Calculated properties

r2SCAN+rVV10 gives amorphous Ta40Ba31Ti17Ge12 oxide (remark: a learned potential made the glass; this method failed its lab check; its conductivities tend to be low) a thermal conductivity (Allen-Feldman, 300 K) of 0.557 W/(m K) and a thermal diffusivity κ/(ρc) at room temperature of 0.268 mm²/s.
r2SCAN+rVV10 gives amorphous Hf-La-O-N (cation ratio Hf:La = 70:30, N/(N+O) = 0.31) (remark: a learned potential made the glass; this method failed its lab check; its conductivities tend to be low) a thermal conductivity (Allen-Feldman, 300 K) of 0.759 W/(m K) and a thermal diffusivity κ/(ρc) at room temperature of 0.334 mm²/s.
r2SCAN+rVV10 gives amorphous In19Se81 (remark: a learned potential made the glass; this method failed its lab check; its conductivities tend to be low) a thermal conductivity (Allen-Feldman, 300 K) of 0.155 W/(m K) and a thermal diffusivity κ/(ρc) at room temperature of 0.114 mm²/s.
r2SCAN+rVV10 gives amorphous Sb–Se–S (17 at.% Sb, 73 at.% Se and 10 at.% S) (remark: a learned potential made the glass; this method failed its lab check; its conductivities tend to be low) a thermal conductivity (Allen-Feldman, 300 K) of 0.136 W/(m K) and a thermal diffusivity κ/(ρc) at room temperature of 0.104 mm²/s.
r2SCAN+rVV10 predicts that amorphous Ta$_{0.43}$Zr$_{0.35}$La$_{0.22}$O$_{x}$ (remark: a learned potential made the glass; this method failed its lab check; its conductivities tend to be low) has a thermal conductivity (Allen-Feldman, 300 K) of 0.803 W/(m K) and a thermal diffusivity κ/(ρc) at room temperature of 0.341 mm²/s.
r2SCAN+rVV10 gives amorphous Si-La-O-N (cation ratio Si:La = 61:39, N/(N+O) = 0.2) (remark: a learned potential made the glass; this method failed its lab check; its conductivities tend to be low) a thermal conductivity (Allen-Feldman, 300 K) of 0.657 W/(m K) and a thermal diffusivity κ/(ρc) at room temperature of 0.331 mm²/s.
r2SCAN+rVV10 gives amorphous LaBaHfO$_{x}$ (La:Ba:Hf = 76:18:6) (remark: a learned potential made the glass; this method failed its lab check; its conductivities tend to be low) a thermal conductivity (Allen-Feldman, 300 K) of 0.680 W/(m K) and a thermal diffusivity κ/(ρc) at room temperature of 0.341 mm²/s.
r2SCAN+rVV10 gives amorphous silicon-nitrogen (66 at.% Si and 34 at.% N, density 2.551 g/cm³) (remark: a learned potential made the glass; this method failed its lab check; its conductivities tend to be low) a thermal conductivity (Allen-Feldman, 300 K) of 0.899 W/(m K) and a thermal diffusivity κ/(ρc) at room temperature of 0.493 mm²/s.
r2SCAN+rVV10 predicts that amorphous Ge40Te37Se23 (remark: a learned potential made the glass; this method failed its lab check; its conductivities tend to be low) has a thermal conductivity (Allen-Feldman, 300 K) of 0.151 W/(m K) and a thermal diffusivity κ/(ρc) at room temperature of 0.117 mm²/s.
r2SCAN+rVV10 predicts that amorphous Nb$_{0.45}$Ta$_{0.33}$Hf$_{0.22}$O$_{x}$ (remark: a learned potential made the glass; this method failed its lab check; its conductivities tend to be low) has a thermal conductivity (Allen-Feldman, 300 K) of 0.656 W/(m K) and a thermal diffusivity κ/(ρc) at room temperature of 0.308 mm²/s.
r2SCAN+rVV10 predicts that amorphous Ta$_{0.5}$Ti$_{0.35}$Bi$_{0.15}$O$_{x}$ (remark: a learned potential made the glass; this method failed its lab check; its conductivities tend to be low) has a thermal conductivity (Allen-Feldman, 300 K) of 0.730 W/(m K) and a thermal diffusivity κ/(ρc) at room temperature of 0.316 mm²/s.
r2SCAN+rVV10 gives amorphous Ga$_{0.52}$Si$_{0.28}$W$_{0.2}$O$_{x}$ (remark: a learned potential made the glass; the cells have voids; this method failed its lab check; its conductivities tend to be low) a thermal conductivity (Allen-Feldman, 300 K) of 0.536 W/(m K) and a thermal diffusivity κ/(ρc) at room temperature of 0.278 mm²/s.
r2SCAN+rVV10 predicts that amorphous In50Hf24Zn14Sn12 oxide (remark: a learned potential made the glass; this method failed its lab check; its conductivities tend to be low) has a thermal conductivity (Allen-Feldman, 300 K) of 0.793 W/(m K) and a thermal diffusivity κ/(ρc) at room temperature of 0.315 mm²/s.
r2SCAN+rVV10 predicts that amorphous HfMgO$_{x}$ (Hf:Mg = 88:12) (remark: a learned potential made the glass; this method failed its lab check; its conductivities tend to be low) has a thermal conductivity (Allen-Feldman, 300 K) of 0.829 W/(m K) and a thermal diffusivity κ/(ρc) at room temperature of 0.324 mm²/s.
r2SCAN+rVV10 predicts that amorphous Si53Y24Zr23 oxynitride with 30% N (remark: a learned potential made the glass; this method failed its lab check; its conductivities tend to be low) has a thermal conductivity (Allen-Feldman, 300 K) of 0.809 W/(m K) and a thermal diffusivity κ/(ρc) at room temperature of 0.377 mm²/s.
r2SCAN+rVV10 predicts that amorphous ZrAlO$_{x}$ (Zr:Al = 76:24) (remark: a learned potential made the glass; this method failed its lab check; its conductivities tend to be low) has a thermal conductivity (Allen-Feldman, 300 K) of 1.03 W/(m K) and a thermal diffusivity κ/(ρc) at room temperature of 0.412 mm²/s.
r2SCAN+rVV10 predicts that amorphous Ti66Hf19Y15 oxide (remark: a learned potential made the glass; this method failed its lab check; its conductivities tend to be low) has a thermal conductivity (Allen-Feldman, 300 K) of 1.03 W/(m K) and a thermal diffusivity κ/(ρc) at room temperature of 0.391 mm²/s.
r2SCAN+rVV10 predicts that amorphous Si74Te26 oxide (remark: a learned potential made the glass; this method failed its lab check; its conductivities tend to be low) has a thermal conductivity (Allen-Feldman, 300 K) of 0.726 W/(m K) and a thermal diffusivity κ/(ρc) at room temperature of 0.399 mm²/s.
r2SCAN+rVV10 gives amorphous ZrAlTiO$_{x}$ (Zr:Al:Ti = 77:12:11) (remark: a learned potential made the glass; this method failed its lab check; its conductivities tend to be low) a thermal conductivity (Allen-Feldman, 300 K) of 1.05 W/(m K) and a thermal diffusivity κ/(ρc) at room temperature of 0.418 mm²/s.
r2SCAN+rVV10 gives amorphous Ge–Si–Se (29 at.% Ge, 32 at.% Si and 39 at.% Se) (remark: a learned potential made the glass; this method failed its lab check; its conductivities tend to be low) a thermal conductivity (Allen-Feldman, 300 K) of 0.230 W/(m K) and a thermal diffusivity κ/(ρc) at room temperature of 0.155 mm²/s.
r2SCAN+rVV10 gives amorphous Si$_{0.64}$Na$_{0.27}$P$_{0.09}$O$_{x}$ (remark: a learned potential made the glass; this method failed its lab check; its conductivities tend to be low) a thermal conductivity (Allen-Feldman, 300 K) of 0.766 W/(m K) and a thermal diffusivity κ/(ρc) at room temperature of 0.419 mm²/s.
r2SCAN+rVV10 predicts that amorphous Ge–Te–Se–S (32 at.% Ge, 21 at.% Te, 28 at.% Se and 19 at.% S) (remark: a learned potential made the glass; this method failed its lab check; its conductivities tend to be low) has a thermal conductivity (Allen-Feldman, 300 K) of 0.139 W/(m K) and a thermal diffusivity κ/(ρc) at room temperature of 0.111 mm²/s.
r2SCAN+rVV10 gives amorphous Ge–As–Sb–Te (29 at.% Ge, 22 at.% As, 19 at.% Sb and 30 at.% Te) (remark: a learned potential made the glass; this method failed its lab check; its conductivities tend to be low) a thermal conductivity (Allen-Feldman, 300 K) of 0.161 W/(m K) and a thermal diffusivity κ/(ρc) at room temperature of 0.120 mm²/s.
r2SCAN+rVV10 predicts that amorphous Si$_{0.154}$C$_{0.846}$:H (35 at.% H, density 2.283 g/cm³) (remark: a learned potential made the glass; the glass is under strong stress; this method failed its lab check; its conductivities tend to be low) has a thermal conductivity (Allen-Feldman, 300 K) of 1.06 W/(m K) and a thermal diffusivity κ/(ρc) at room temperature of 0.529 mm²/s.
r2SCAN+rVV10 gives amorphous Nb61Zr39 oxide (remark: a learned potential made the glass; this method failed its lab check; its conductivities tend to be low) a thermal conductivity (Allen-Feldman, 300 K) of 0.880 W/(m K) and a thermal diffusivity κ/(ρc) at room temperature of 0.383 mm²/s.
r2SCAN+rVV10 predicts that amorphous antimony-selenium (20 at.% Sb and 80 at.% Se) (remark: a learned potential made the glass; this method failed its lab check; its conductivities tend to be low) has a thermal conductivity (Allen-Feldman, 300 K) of 0.142 W/(m K) and a thermal diffusivity κ/(ρc) at room temperature of 0.108 mm²/s.
r2SCAN+rVV10 gives amorphous Sb–Te–Se (24 at.% Sb, 44 at.% Te and 32 at.% Se) (remark: a learned potential made the glass; this method failed its lab check; its conductivities tend to be low) a thermal conductivity (Allen-Feldman, 300 K) of 0.153 W/(m K) and a thermal diffusivity κ/(ρc) at room temperature of 0.126 mm²/s.
r2SCAN+rVV10 predicts that amorphous Si$_{0.5}$Ba$_{0.25}$P$_{0.25}$O$_{x}$ (remark: a learned potential made the glass; this method failed its lab check; its conductivities tend to be low) has a thermal conductivity (Allen-Feldman, 300 K) of 0.503 W/(m K) and a thermal diffusivity κ/(ρc) at room temperature of 0.286 mm²/s.
r2SCAN+rVV10 gives amorphous Si59Ba28Mg13 oxynitride with 43% N (remark: a learned potential made the glass; this method failed its lab check; its conductivities tend to be low) a thermal conductivity (Allen-Feldman, 300 K) of 0.658 W/(m K) and a thermal diffusivity κ/(ρc) at room temperature of 0.353 mm²/s.
r2SCAN+rVV10 gives amorphous Si-Mg-O-N (cation ratio Si:Mg = 81:19, N/(N+O) = 0.69) (remark: a learned potential made the glass; this method failed its lab check; its conductivities tend to be low) a thermal conductivity (Allen-Feldman, 300 K) of 1.26 W/(m K) and a thermal diffusivity κ/(ρc) at room temperature of 0.591 mm²/s.
r2SCAN+rVV10 gives amorphous Zr$_{0.7}$La$_{0.3}$O$_{x}$ (remark: a learned potential made the glass; this method failed its lab check; its conductivities tend to be low) a thermal conductivity (Allen-Feldman, 300 K) of 0.886 W/(m K) and a thermal diffusivity κ/(ρc) at room temperature of 0.373 mm²/s.
r2SCAN+rVV10 predicts that amorphous In–Se–S (16 at.% In, 73 at.% Se and 11 at.% S) (remark: a learned potential made the glass; this method failed its lab check; its conductivities tend to be low) has a thermal conductivity (Allen-Feldman, 300 K) of 0.151 W/(m K) and a thermal diffusivity κ/(ρc) at room temperature of 0.111 mm²/s.